DFT results

Compound; Space group; Case; Theory; Remark; Result
ZrPt7Si2; I4/mmm, #139; -; GGA-PBEsol; -; bulk modulus B 240 GPa
Ru2Si(010) slab; Pnma, #62; 4.0 Å film; r²SCAN; -; D(E) averaged from about 0.2 eV below to about 0.2 eV above EF 0.672 states/eV per atom
V4W3Mn(110) slab; P4/mmm, #123; 6.4 Å film; HSE; -; vacuum work function 4.97 eV
MgSnC2O6; R-3, #148; Al(C) defect, 1 in 14; AK13; -; "calculated largest Eg near the Fermi energy 3.909 eV; calculated occupied-unoccupied gap 0.000 eV"
SrAgSn6; P4/mmm; -; r²SCAN; -; atomic volume 29.8 Å³ per atom
HgAl4Sb4Te; Cm; -; r²SCAN; -; hole conductivity effective mass (directional harmonic mean) 0.209 m0
Mn2Ga5; P4/mbm; (100) surface, 8.7 Å film; BEEF-vdW; -; magnetic moment 0.74 Bohr magnetons per atom
SrPd2Ga3; P6/mmm; -; HSE; -; D(E) averaged from about 0.4 eV below to about 0.4 eV above EF 0.429 states/eV per atom
Ti6Ta2Mo; P-3; neutral Ta vacancy, 27-atom cell; r²SCAN; -; D(E) averaged from about 0.4 eV below to about 0.4 eV above EF 1.145 states/eV per atom
ZrNiGa; P-62m; (10-10) surface, 5.9 Å film; r²SCAN; -; "mean NN distance 2.532 angstrom; slab thickness d between the centres of the outermost atoms 4.486 angstrom; closest atom–atom distance 2.434 angstrom"
Mo4Rh5Zn(110) slab; P4/mmm, #123; 7.7 Å film; HSEsol; -; vacuum work function 4.62 eV
VMo2C2; R-3m, #166; -; GGA-PBEsol; -; atomic volume 10.8 Å³ per atom
HfRhAs(10-10) slab; P-62m, #189; 5.7 Å film; r²SCAN+D3(BJ)-ATM; -; D(E) averaged from about 0.2 eV below to about 0.2 eV above EF 0.702 states/eV per atom
HfTaC2(001) slab; P4/nmm, #129; 9.0 Å film; HSE03; doubtful: it includes the strain energy of another functional's geometry; specific surface energy 1.78 J/m²
TaAu5(110) slab; C2/m, #12; 8.3 Å film; GGA-PBEsol; -; specific surface energy 1.45 J/m²
SrMgZn2Ge2; P-3m1, #164; V(Ge)^{0} defect, 24-atom cell; HSE; -; D(E) averaged from about 0.4 eV below to about 0.4 eV above EF 0.178 states/eV per atom